Computed values

NbWCr2N2 (space group P4/nmm), ordered, space group P4/nmm, 0% unlike pairs by r2SCAN (remark: doubtful: it includes the strain energy of another functional's geometry) => energy relative to the P4/nmm order with 50% unlike pairs 0.590 meV/atom